Within r2SCAN+rVV10, TlCa2SbO6 in P21/c is found to have a calculated density of 6.48 g/cm³, an E_hull (compound itself excluded from the hull) of -6 meV per atom and an atomization energy per atom of 4.89 eV atom⁻¹.

In the lab, Cu2V2O7 (β (ziesite), C2/c) shows a density of 3.86 g/cm³ (measured specific gravity, synthetic). Within r2SCAN+U, Cu2V2O7 in Pnma is found to have a calculated density of 3.61 g/cm³ and an E_hull (compound itself excluded from the hull) of 24 meV per atom.

Within r2SCAN, ScV2MoC3H in R3m, rhombohedral is found to have a calculated density of 6.00 g/cm³, an atomization energy per atom of 6.03 eV atom⁻¹ and a DOS(E_F) of 0.413 per eV per atom.

SnBrF in P21/c was studied in r2SCAN, where its calculated density equals 4.65 g/cm³, its E_hull (compound itself excluded from the hull) equals -3 meV per atom and its atomization energy per atom equals 3.46 eV atom⁻¹.

GeSbS in P2221, orthorhombic was studied in r2SCAN+rVV10, where its calculated density equals 4.61 g/cm³, its E_hull (compound itself excluded from the hull) equals -6 meV per atom and its atomization energy per atom equals 3.52 eV atom⁻¹.

Within r2SCAN+U, MnFe2O5 in Cmcm is found to have a calculated density of 4.64 g/cm³ and an E_hull (compound itself excluded from the hull) of 49 meV per atom.

Within r2SCAN, KMn7O12 in Im-3, cubic is found to have a calculated density of 5.18 g/cm³, an E_hull (compound itself excluded from the hull) of 35 meV per atom, an atomization energy per atom of 4.93 eV atom⁻¹ and a DOS(E_F) of 0.20 per eV per atom.

TmLuO3 in R-3 was studied in HSE06+D3, where its calculated density equals 9.72 g/cm³ and its E_hull (compound itself excluded from the hull) equals 43 meV per atom.

KBaYWO6 in P4/nmm was studied in r2SCAN, where its calculated density equals 6.23 g/cm³ and its atomization energy per atom equals 6.21 eV atom⁻¹.

Within r2SCAN, LaNi2Si2 in I4/mmm, tetragonal is found to have a calculated density of 6.37 g/cm³, an E_hull (compound itself excluded from the hull) of -9 meV per atom, an atomization energy per atom of 5.29 eV atom⁻¹ and a DOS(E_F) of 0.72 per eV per atom.

As measured, MgTi2O5 (Cmcm) has a density of 3.66 g/cm³ (theoretical full density). Within r2SCAN, MgTi2O5 in C2/c is found to have a calculated density of 3.96 g/cm³, an E_hull (compound itself excluded from the hull) of 23 meV per atom and an atomization energy per atom of 6.41 eV atom⁻¹.

Within r2SCAN, Zn3WN4 in P-43m, cubic is found to have a calculated density of 7.45 g/cm³, an E_hull (compound itself excluded from the hull) of 28 meV per atom and an atomization energy per atom of 4.32 eV atom⁻¹.

Na2TaNbO4 in Pm, monoclinic was studied in r2SCAN, where its calculated density equals 7.15 g/cm³, its E_hull (compound itself excluded from the hull) equals 156 meV per atom and its atomization energy per atom equals 5.79 eV atom⁻¹.

Ag2InAlO4 in P-3m1, trigonal was studied in r2SCAN, where its calculated density equals 6.82 g/cm³, its E_hull (compound itself excluded from the hull) equals 96 meV per atom and its atomization energy per atom equals 4.50 eV atom⁻¹.

TaAlB4 in P6/mmm, hexagonal was studied in PBEsol, where its calculated density equals 7.92 g/cm³, its E_hull (compound itself excluded from the hull) equals 31 meV per atom and its DOS(E_F) equals 0.13 per eV per atom.

Within r2SCAN, La2NiOs3 in R-3m, rhombohedral is found to have a calculated density of 13.51 g/cm³, an E_hull (compound itself excluded from the hull) of 1 meV per atom, an atomization energy per atom of 6.30 eV atom⁻¹ and a DOS(E_F) of 0.45 per eV per atom.

Experiment gives AgCl (Fm-3m) a cohesive energy of 127 kcal/mol (six-coordinate structure). Experiment gives AgCl (chlorargyrite, rock salt, Fm-3m) a density of 5.571 g/cm³ (299 K, X-ray diffraction). Within r2SCAN+rVV10, CsCl-type AgCl is found to have a calculated density of 6.24 g/cm³, an E_hull (compound itself excluded from the hull) of 104 meV per atom and an atomization energy per atom of 2.81 eV atom⁻¹.

Within r2SCAN, Mg3HfNi8Ga4 in P-6m2, hexagonal is found to have a calculated density of 7.48 g/cm³, an E_hull (compound itself excluded from the hull) of 59 meV per atom, an atomization energy per atom of 4.10 eV atom⁻¹ and a DOS(E_F) of 0.56 per eV per atom.

Within r2SCAN+rVV10, HgZn2Be7Te10 in C2 is found to have a calculated density of 5.62 g/cm³, an E_hull (compound itself excluded from the hull) of 21 meV per atom and an atomization energy per atom of 3.23 eV atom⁻¹.

Within PBEsol, Ni4GeTe2 in R-3m, rhombohedral is found to have a calculated density of 7.99 g/cm³, an E_hull (compound itself excluded from the hull) of 37 meV per atom and a DOS(E_F) of 0.57 per eV per atom.

MnNi4Ga2Al in R-3m, rhombohedral was studied in r2SCAN, where its calculated density equals 7.95 g/cm³, its E_hull (compound itself excluded from the hull) equals 20 meV per atom, its atomization energy per atom equals 4.33 eV atom⁻¹ and its DOS(E_F) equals 0.46 per eV per atom.

Within r2SCAN, Mn9As3Te4 in I-4m2, tetragonal is found to have a calculated density of 5.15 g/cm³, an E_hull (compound itself excluded from the hull) of 37 meV per atom, an atomization energy per atom of 3.39 eV atom⁻¹ and a DOS(E_F) of 0.17 per eV per atom.

Cs2LiCu5Se6 in P42/nnm was studied in PBEsol, where its calculated density equals 5.62 g/cm³, its E_hull (compound itself excluded from the hull) equals 20 meV per atom and its DOS(E_F) equals 0.66 per eV per atom.

Within r2SCAN, Ta2WTc in Fm-3m is found to have a calculated density of 16.32 g/cm³, an E_hull (compound itself excluded from the hull) of 40 meV per atom, an atomization energy per atom of 7.85 eV atom⁻¹ and a DOS(E_F) of 0.49 per eV per atom.

Within r2SCAN+U, Zr7Ti2O9 in P-62m is found to have a calculated density of 6.52 g/cm³, an E_hull (compound itself excluded from the hull) of 71 meV per atom and a DOS(E_F) of 0.03 per eV per atom.

CaIr3PtSn3Sb9 in R3, rhombohedral was studied in r2SCAN+rVV10, where its calculated density equals 9.21 g/cm³ and its atomization energy per atom equals 4.40 eV atom⁻¹.

Mg8Ni5O14 in P-1, triclinic was studied in r2SCAN+U, where its calculated density equals 4.65 g/cm³ and its E_hull (compound itself excluded from the hull) equals 55 meV per atom.

B2 HfCo was studied in r2SCAN+rVV10, where its calculated density equals 12.53 g/cm³, its E_hull (compound itself excluded from the hull) equals -169 meV per atom, its atomization energy per atom equals 6.25 eV atom⁻¹ and its DOS(E_F) equals 0.38 per eV per atom.

HgIn2Te3Se in P3m1, trigonal was studied in r2SCAN+rVV10, where its calculated density equals 6.39 g/cm³, its E_hull (compound itself excluded from the hull) equals 84 meV per atom, its atomization energy per atom equals 2.66 eV atom⁻¹ and its DOS(E_F) equals 0.16 per eV per atom.

Bi3Rh3O11 in Pn-3, cubic was studied in r2SCAN, where its calculated density equals 9.12 g/cm³, its E_hull (compound itself excluded from the hull) equals -14 meV per atom, its atomization energy per atom equals 4.29 eV atom⁻¹ and its DOS(E_F) equals 0.18 per eV per atom.

NaHo2Te3 in P3m1, trigonal was studied in r2SCAN, where its calculated density equals 6.73 g/cm³, its E_hull (compound itself excluded from the hull) equals 11 meV per atom and its DOS(E_F) equals 0.29 per eV per atom.

Ga4As3P in P-43m, cubic was studied in r2SCAN, where its calculated density equals 5.03 g/cm³, its E_hull (compound itself excluded from the hull) equals 5 meV per atom and its atomization energy per atom equals 3.39 eV atom⁻¹.